Computed values

Compound & Space group & Case & Functional & Coefficient of linear thermal expansion (CLTE) at room temperature from MD simulations using a DFT-corrected machine-learning potential [ppm/°C] \\
\hline
SrRh2B2 & Fddd & temperature: 1600 & PET-MAD corrected by r2SCAN, by classical dynamics at 300 K & 8.9 \\